DFT results

DFT-HSE06 run on ordered Hf₀.₅Zr₀.₅O₂ [Pc], Oᵢ, M_tot = 0 μ_B at q = 0, M_tot = 1 μ_B at q = -1 (remark: a lower electronic state was found; one charge is never the lowest (negative U); the host also self-traps holes; such barriers missed their lab check, and real ones can be far lower) finished: classical hole capture barrier at charge -1 from the configuration coordinate diagram = 0.00 eV